Simulation summary

titanium telluride (TiTe4) in #124, (001) face, terminated by half a plane of Te, with Ti beneath; r2SCAN+rVV10; outer atoms move out from slab middle (Te) 0.26 Å
YNiAl4 in Cmcm, (100) surface, ending in YNiAl4 over YNiAl4; r²SCAN; outer atoms move out from slab middle (Ni) -0.07 Å; outer atoms move out from slab middle (Y) 0.04 Å
copper tungsten oxide (Cu2WO4) in #2, (001) face, terminated by half a plane of Cu, with CuO beneath; r²SCAN; outer atoms move out from slab middle (Cu) -1.65 Å
intermetallic TiPd6In (101) surface in #123, terminated by half a plane of PdIn, with 2 Pd beneath; r²SCAN; outer atoms move out from slab middle (Pd) -0.17 Å; outer atoms move out from slab middle (In) -0.13 Å